Simulation summary

We ran r2SCAN with spin–orbit coupling + Boltzmann transport with a constant relaxation time on C15 LaRh2 (#227) (cell and coordinates from the r²SCAN meta-GGA) (remark: the same calculation in r2SCAN missed its lab check on Hall coefficients for a constant mean free path) and found that its ordinary Hall coefficient for ω_cτ ≪ 1 at 295 K (R_H < 0 for electrons) is 2.92 ×10⁻¹⁰ m³/C.